First-principles data

I1 In1 O1 [#59] was studied in r2SCAN+rVV10, where its theoretical Kane energy of the transition across the least direct gap equals 0.78 eV.

As1 Ga2 K1 Se2 [#115] was studied in r2SCAN+rVV10, where its theoretical Kane energy of the transition across the least direct gap equals 2.44 eV.

Br3 La1 O1 [#4] was studied in r2SCAN+rVV10, where its theoretical Kane energy of the transition across the least direct gap equals 0.00 eV.

Within r2SCAN+rVV10, rhombohedral BaTiO3 (gap: G0W0, wavelength: 589, thickness: 500) is found to have a theoretical Kane energy of the transition across the least direct gap of 0.26 eV.